Simulation summary

According to r²SCAN molecular dynamics, the Sb PKA in Sb2 Te3 (tetradymite structure, bonded to 6 Te, 140-atom cell at 0 K, at r2SCAN+rVV10's lattice, kicked along [-1 0.13 0.87 0.07], 18° from pointing at a bonded neighbour, on a line that passes 0.9 Å from the Te atom 2.8 Å ahead, one trajectory after a recoil of 32.6 eV) has a residual Sb vacancy count of 1, a residual Te vacancy count of 0.00, a total number of atoms left in interstitial, off-lattice or antisite positions of 3, a number of same-species replacements of 1 and a final PKA displacement of 4.2 angstrom.